Task: estimate the ωB97X-D3(BJ) result for the transition state of the gas-phase ligand metathesis of TaHI4 with SiH4 yielding TaH2I3 and SiH3I (singlet path).
Answer: Si···I separation in the nascent bond 2.66 Å and Mayer bond order of the forming Si-I bond 0.70